compound	case	theory	remark	ΔE_elec of reaction [eV]	reaction free energy at 200 °C with each gas at 1 bar [eV]	reaction free energy at 300 °C with each gas at 1 bar [eV]	reaction free energy at 400 °C with each gas at 1 bar [eV]
reaction Cu(hfac)2(g) + CH3CH(CH3)OH(g) → Cu(s) + 2 Hhfac(g) + CH3C(CH3)O(g)	Hhfac: hexafluoroacetylacetone (enol), hfac: hexafluoroacetylacetonate	optB88-vdW//rev-vdW-DF2	this method missed its lab check, putting depositions too far uphill	-0.16	-1.24	-1.44	-1.64
reaction TiF4(g) + 3/2 Si2H6(g) → TiSi2(s) + SiF4(g) + 9/2 H2(g)	-	optB88-vdW//rev-vdW-DF2	this method missed its lab check, putting depositions too far uphill	-1.26	-2.60	-2.84	-3.10